Computed values

MgIn2Te4 (magnesium indium telluride) [#82] | a fit to the RPA's screening (on r2SCAN's bands) | range-separation parameter μ 1.12 Å⁻¹
Ra2LuSbO6 [Fm-3m] | a fit to the RPA's screening (on r2SCAN's bands) | range-separation parameter μ 1.44 Å⁻¹
AcZn3N3 [#176] | a fit to the RPA's screening (on r2SCAN's bands) | range-separation parameter μ 1.33 Å⁻¹
Na(NH3)I [#9] | a fit to the RPA's screening (on r2SCAN's bands) | range-separation parameter μ 1.09 Å⁻¹
Fr2NaAlI6 [#225] | a fit to the RPA's screening (on r2SCAN's bands) | range-separation parameter μ 1.15 Å⁻¹
stannite Cu2HgGeS4 [#121] | a fit to the RPA's screening (on r2SCAN's bands) | range-separation parameter μ 1.26 Å⁻¹
BeF2 [I-43m] | a fit to the RPA's screening (on r2SCAN's bands) | range-separation parameter μ 1.39 Å⁻¹
hexagonal cadmium(II) telluride | a fit to the RPA's screening (on r2SCAN's bands) | range-separation parameter μ 1.13 Å⁻¹
TlInSe2 [I4/mcm] | a fit to the RPA's screening (on r2SCAN's bands) | range-separation parameter μ 1.21 Å⁻¹
GaSe (gallium monoselenide) [#12] | a fit to the RPA's screening (on r2SCAN's bands) | range-separation parameter μ 1.19 Å⁻¹
RbYO2 [#194] | a fit to the RPA's screening (on r2SCAN's bands) | range-separation parameter μ 1.40 Å⁻¹
CsF3 (caesium trifluoride) [#166] | a fit to the RPA's screening (on r2SCAN's bands) | range-separation parameter μ 1.29 Å⁻¹